Calculated properties

isolated neutral Co–Br diatomic system, lowest electronic state obtained, classical binary collision, repulsive part of the potential only, energy in the centre-of-mass frame by scalar-relativistic r2SCAN (remark: not checked against measurements) → momentum-transport cross section for collisions at 100 eV 3.66 Å², momentum-transport cross section for collisions at 300 eV 2.33 Å², momentum-transport cross section for collisions at 1000 eV 1.28 Å², momentum-transport cross section for collisions at 3000 eV 0.647 Å²